compound; symmetry; theory; remark; mixing energy relative to Na2BeS2 and Li2BeS2 in the Ibam structure [meV atom⁻¹]
NaLiBeS2; Ima2; optB88-vdW; doubtful: it includes the strain energy of another functional's geometry; 22.51